LiGdSi<sub>2</sub> [#62] / DFT (r2SCAN) / electron occupation of the 5d subshell per gadolinium atom: 2.3 / centroid of the occupied Gd 5d PDOS (E<sub>F</sub> = 0): -2.71 eV / electron occupation of the 4f subshell per gadolinium atom: 7.0 / centroid of the occupied Gd 4f PDOS (E<sub>F</sub> = 0): -5.56 eV / electron occupation of the 3p subshell per silicon atom: 3.1 / centroid of the occupied Si 3p PDOS (E<sub>F</sub> = 0): -3.30 eV
Y4IrIn [F-43m] / DFT (r2SCAN) / electron occupation of the 4d subshell per yttrium atom: 2.0 / centroid of the occupied Y 4d PDOS (E<sub>F</sub> = 0): -1.66 eV / electron occupation of the 5d subshell per iridium atom: 8.1 / centroid of the occupied Ir 5d PDOS (E<sub>F</sub> = 0): -2.74 eV / electron occupation of the 5s subshell per indium atom: 1.1 / centroid of the occupied In 5s PDOS (E<sub>F</sub> = 0): -5.74 eV
Sc6Ga5Sb [Cmmm] / DFT (r2SCAN) / electron occupation of the 5s subshell per antimony atom: 1.5 / centroid of the occupied Sb 5s PDOS (E<sub>F</sub> = 0): -10.30 eV / electron occupation of the 5p subshell per antimony atom: 3.6 / centroid of the occupied Sb 5p PDOS (E<sub>F</sub> = 0): -3.72 eV
BaCaGa<sub>2</sub>Al<sub>2</sub> [#164] / DFT (r2SCAN) / electron occupation of the 3p subshell per aluminum atom: 2.4 / centroid of the occupied Al 3p PDOS (E<sub>F</sub> = 0): -2.26 eV
K<sub>2</sub>AgPbBr<sub>5</sub> [#36] / r2SCAN+rVV10 / electron occupation of the 3p subshell per potassium atom: 6.0 / occupied K 3p band centre relative to the VBM: -12.74 eV / electron occupation of the 4d subshell per silver atom: 9.9 / occupied Ag 4d band centre relative to the VBM: -2.14 eV / electron occupation of the 6s subshell per lead atom: 2.0 / occupied Pb 6s band centre relative to the VBM: -6.91 eV
Rb<sub>2</sub>ZnNp<sub>3</sub>O<sub>12</sub> [#12] / r2SCAN+U / electron occupation of the 4p subshell per rubidium atom: 6.0 / occupied Rb 4p band centre relative to the VBM: -9.56 eV / electron occupation of the 3d subshell per zinc atom: 9.9 / occupied Zn 3d band centre relative to the VBM: -4.51 eV / electron occupation of the 6d subshell per neptunium atom: 1.7 / occupied Np 6d band centre relative to the VBM: -3.39 eV
Ba<sub>5</sub>V<sub>5</sub>O<sub>14</sub> [#12] / r2SCAN+U / electron occupation of the 5p subshell per barium atom: 5.9 / occupied Ba 5p band centre relative to the VBM: -13.13 eV / electron occupation of the 3d subshell per vanadium atom: 3.1 / occupied V 3d band centre relative to the VBM: -3.95 eV / electron occupation of the 2p subshell per oxygen atom: 5.0 / occupied O 2p band centre relative to the VBM: -4.82 eV
AlRhNpO<sub>6</sub> [#102] / r2SCAN+U / electron occupation of the 5f subshell per neptunium atom: 3.6 / occupied Np 5f band centre relative to the VBM: -2.41 eV / electron occupation of the 2p subshell per oxygen atom: 4.7 / occupied O 2p band centre relative to the VBM: -3.87 eV
Y6Fe2Ge [Immm] / DFT (r2SCAN) / electron occupation of the 4p subshell per germanium atom: 3.2 / centroid of the occupied Ge 4p PDOS (E<sub>F</sub> = 0): -2.29 eV
C5H6N4O5 [P21/c] / r2SCAN+rVV10 / electron occupation of the 2p subshell per nitrogen atom: 2.6 / occupied N 2p band centre relative to the VBM: -6.78 eV
Ba<sub>2</sub>AsSe<sub>5</sub> [#8] / r2SCAN+rVV10 / electron occupation of the 5p subshell per barium atom: 6.0 / centroid of the occupied Ba 5p PDOS (E<sub>F</sub> = 0): -13.44 eV / electron occupation of the 4s subshell per arsenic atom: 1.8 / centroid of the occupied As 4s PDOS (E<sub>F</sub> = 0): -11.44 eV / electron occupation of the 4p subshell per arsenic atom: 3.0 / electron occupation of the 4p subshell per selenium atom: 4.7
EuIrIn<sub>4</sub> [#51] / DFT (r2SCAN) / electron occupation of the 5d subshell per europium atom: 1.7 / centroid of the occupied Eu 5d PDOS (E<sub>F</sub> = 0): -2.77 eV / electron occupation of the 4f subshell per europium atom: 6.9 / centroid of the occupied Eu 4f PDOS (E<sub>F</sub> = 0): -0.34 eV / electron occupation of the 5d subshell per iridium atom: 8.1 / centroid of the occupied Ir 5d PDOS (E<sub>F</sub> = 0): -2.63 eV
Sc<sub>13</sub>Os<sub>3</sub>Br<sub>16</sub> [#58] / r2SCAN+rVV10 / electron occupation of the 3d subshell per scandium atom: 1.8 / centroid of the occupied Sc 3d PDOS (E<sub>F</sub> = 0): -2.54 eV / electron occupation of the 5d subshell per osmium atom: 7.0 / centroid of the occupied Os 5d PDOS (E<sub>F</sub> = 0): -2.43 eV / electron occupation of the 4p subshell per bromine atom: 5.4 / centroid of the occupied Br 4p PDOS (E<sub>F</sub> = 0): -4.92 eV
Tl<sub>2</sub>AcNpSe<sub>4</sub> [#10] / r2SCAN+rVV10 / electron occupation of the 6d subshell per neptunium atom: 1.9 / electron occupation of the 5f subshell per neptunium atom: 4.2 / occupied Np 5f band centre relative to the VBM: -0.68 eV / electron occupation of the 4p subshell per selenium atom: 4.5 / occupied Se 4p band centre relative to the VBM: -2.69 eV
Ba<sub>3</sub>Al<sub>2</sub>Ge<sub>2</sub> [#12] / DFT (r2SCAN) / electron occupation of the 5p subshell per barium atom: 6.0 / centroid of the occupied Ba 5p PDOS (E<sub>F</sub> = 0): -13.93 eV / electron occupation of the 3p subshell per aluminum atom: 2.6 / centroid of the occupied Al 3p PDOS (E<sub>F</sub> = 0): -2.11 eV / electron occupation of the 4s subshell per germanium atom: 1.6 / centroid of the occupied Ge 4s PDOS (E<sub>F</sub> = 0): -7.98 eV
Mg<sub>4</sub>NiIrIn<sub>2</sub> [#187] / DFT (r2SCAN) / electron occupation of the 3d subshell per nickel atom: 9.0 / centroid of the occupied Ni 3d PDOS (E<sub>F</sub> = 0): -1.46 eV / electron occupation of the 5d subshell per iridium atom: 8.5 / centroid of the occupied Ir 5d PDOS (E<sub>F</sub> = 0): -2.35 eV / electron occupation of the 5s subshell per indium atom: 1.5 / centroid of the occupied In 5s PDOS (E<sub>F</sub> = 0): -5.87 eV
Mg<sub>6</sub>Cu<sub>6</sub>Zn [#191] / DFT (r2SCAN) / electron occupation of the 3d subshell per copper atom: 9.8 / centroid of the occupied Cu 3d PDOS (E<sub>F</sub> = 0): -3.27 eV / electron occupation of the 3d subshell per zinc atom: 10 / centroid of the occupied Zn 3d PDOS (E<sub>F</sub> = 0): -7.43 eV
BaAcO2Br [I4mm, No. 107] / r2SCAN+rVV10 / electron occupation of the 2p subshell per oxygen atom: 4.9 / occupied O 2p band centre relative to the VBM: -0.90 eV / electron occupation of the 4p subshell per bromine atom: 5.5 / occupied Br 4p band centre relative to the VBM: -2.48 eV
Ca3Pd4P4 [Pmmm] / DFT (r2SCAN) / electron occupation of the 4d subshell per palladium atom: 9.3 / centroid of the occupied Pd 4d PDOS (E<sub>F</sub> = 0): -3.52 eV / electron occupation of the 3p subshell per phosphorus atom: 4.1 / centroid of the occupied P 3p PDOS (E<sub>F</sub> = 0): -3.76 eV
RhPt<sub>3</sub>B<sub>2</sub> [#12] / DFT (r2SCAN) / electron occupation of the 4d subshell per rhodium atom: 8.2 / centroid of the occupied Rh 4d PDOS (E<sub>F</sub> = 0): -3.15 eV / electron occupation of the 5d subshell per platinum atom: 8.9 / centroid of the occupied Pt 5d PDOS (E<sub>F</sub> = 0): -3.98 eV / electron occupation of the 2p subshell per boron atom: 2.4 / centroid of the occupied B 2p PDOS (E<sub>F</sub> = 0): -5.52 eV
Pd<sub>8</sub>AuBi<sub>2</sub> [#12] / DFT (r2SCAN) / electron occupation of the 6p subshell per bismuth atom: 3.0 / centroid of the occupied Bi 6p PDOS (E<sub>F</sub> = 0): -4.14 eV
Nd<sub>3</sub>WO<sub>6</sub>(BO<sub>3</sub>) [#173] / DFT (r2SCAN) / electron occupation of the 5d subshell per neodymium atom: 1.1 / occupied Nd 5d band centre relative to the VBM: -2.53 eV / electron occupation of the 5d subshell per tungsten atom: 3.0 / occupied W 5d band centre relative to the VBM: -3.97 eV / electron occupation of the 2p subshell per boron atom: 1.0 / occupied B 2p band centre relative to the VBM: -4.14 eV
NiAuZn [#8] / DFT (r2SCAN) / electron occupation of the 3d subshell per nickel atom: 9.0 / centroid of the occupied Ni 3d PDOS (E<sub>F</sub> = 0): -1.36 eV / electron occupation of the 5d subshell per gold atom: 9.7 / centroid of the occupied Au 5d PDOS (E<sub>F</sub> = 0): -5.29 eV / electron occupation of the 3d subshell per zinc atom: 10 / centroid of the occupied Zn 3d PDOS (E<sub>F</sub> = 0): -7.64 eV
Ca<sub>3</sub>OsN<sub>3</sub> [#176] / DFT (r2SCAN) / electron occupation of the 5d subshell per osmium atom: 6.1 / centroid of the occupied Os 5d PDOS (E<sub>F</sub> = 0): -4.66 eV / electron occupation of the 2p subshell per nitrogen atom: 4.4 / centroid of the occupied N 2p PDOS (E<sub>F</sub> = 0): -4.44 eV